Calculated properties

PtNiIr10 [I4/mmm, No. 139] / vdW-DF-cx / electronic density of states near the Fermi level (within about 0.4 eV): 1.111 states/eV per atom
YLaO2BrI [Imm2, No. 44] / SCAN+rVV10 / hole effective mass (harmonic mean over directions): 0.860 mₑ / enthalpy of mixing ΔH_mix from the P4mm end members Y2O2BrI and La2O2BrI: 13.68 meV/atom
Mg3CaH4N4 [P2, No. 3] / PET-OMat-S (machine-learned potential) / polycrystalline shear modulus in the Voigt-Reuss-Hill approximation: 34.85 GPa / VRH Young's modulus: 90.03 GPa / highest Γ-point phonon frequency of the simulation cell: 3165 cm^-1 / VRH Poisson's ratio: 0.292 / polycrystalline longitudinal sound velocity: 7.304 km s⁻¹ / speed of sound (shear waves, polycrystal): 3.961 km s⁻¹
PtCs2F4Cl2 [I4/mmm, No. 139] / DFT (PBEsol) / εs: 7
InZr6Si [Pm-3, No. 200] / HSE06 hybrid DFT / electronic density of states near the Fermi level (within about 0.2 eV): 1.090 states/eV per atom
PdNa2F3Br [Amm2, No. 38] / HSE06 hybrid DFT / calculated direct band gap: 1.632 eV
OsV [Pm-3m, No. 221] / PET-OMat-S (machine-learned potential) (remark: without LO-TO splitting) / top zone-centre optical mode: 114 cm^-1
SrCu2SiS4 [I-42m] / HSE06 hybrid DFT / calculated band gap: 2.6 eV [experimental value: SrCu2SiS4 (trigonal): band gap = 3.4 eV]
Al4RhLaSi2 [P4/mmm, No. 123] / PET-OMat-S (machine-learned potential) / atomic volume: 18 A^3/atom
H2CdO2 [Cm], +1% biaxial strain in the (001) plane / r2SCAN meta-GGA / longest center-to-vertex distance in the Cd coordination polyhedron: 2.436 Å / (001) out-of-plane strain: -1.252 %
VFeCoSi [F-43m] / BEEF-vdW / ΔHf: -0.5 eV atom⁻¹
VRuCoSi3 [R3m] / r2SCAN meta-GGA / minimum optical phonon frequency ω_min at the Γ point (imaginary modes negative): 158.6 cm^-1
MgCdHgZnSe4 [Pm] / DFT (PBEsol) / ΔHf: -0.7 eV atom⁻¹
Sn2Ge2STe3 [R3m], +3% biaxial strain in the (0001) plane, other dimensions held / HSE06 hybrid DFT / calculated direct band gap: 0.964 eV
SiGe [R-3m, No. 166] / GFN1-xTB (tight binding) / minimum optical phonon frequency ω_min at the Γ point (imaginary modes negative): 48.73 cm^-1
Ti2Ta4C3 [P31m, No. 157] / SevenNet-l3i5 (machine-learned potential) (remark: without LO-TO splitting) / top zone-centre optical mode: 665 cm^-1